| Crystal | Space group | System | measured | Method | Result |
|---|---|---|---|---|---|
| Pt6AuSb | Fm-3m | - | - | r2SCAN+rVV10 | volume 16.0 Å³ per atom |
| Mg3NF3 | Pm-3m | - | - | r2SCAN+rVV10 | hole self-trapping energy 1.03 eV; self-trapped hole level depth 2.54 eV |
| Ge7Sn on Ge at −1.2% strain | - | - | - | PBEsol | absolute value of the barrier strain 3.05 % |
| In(OH)3 | R3c | - | In(OH)3 (Im-3): formation enthalpy -895 kJ/mol (298 K) | r2SCAN | formation enthalpy -1.33 eV atom⁻¹ |
| ThCu2Sn | P6_3/mmc | - | - | r2SCAN | volume 19.9 Å³ per atom |
| AlPaO4 | I4_1/a | - | - | HSE06 | theoretical Eg^dir 4.62 eV |
| PbThOS2 | P4/nmm | - | - | r2SCAN+rVV10 | total magnetic moment per atom 0.00 Bohr magnetons per atom |
| Y2GeI2 | R-3m | - | - | HSE06 | theoretical band gap 0.57 eV |
| B2 TiOs | - | (211) surface plane | - | PBE | surface energy σ 3.10 J m-2 |
| RaAuBi | P63/mmc | (10-12) surface | - | r2SCAN+rVV10 | E_vac − EF 3.34 eV |
| Tl3AsS4 | I-43m | (100) surface plane | - | r2SCAN+rVV10 | ionization potential (semilocal DFT) 5.72 eV; semi-local DFT electron affinity (EA) 4.23 eV |
| RbAu4Sn5 | I-4 | - | - | r2SCAN | volume 29.2 Å³ per atom |